[HSE06] Lu2Ac2Te5S [Cm]: AcLuS3–AcLuTe3 mixing energy (Cmcm endmembers as reference) = 51.26 meV atom⁻¹